In the lab, Ni2GeO4 (Fd-3m) shows a bulk modulus of 203 GPa. With r2SCAN meta-GGA, we obtain for Ni2GeO4 (space group Fd-3m) a bulk modulus B of 210 GPa.
Calculations on the (20-23) surface of NbWFe4 (space group P63mc) with r2SCAN meta-GGA yield a γ_surf of 2.91 J m⁻².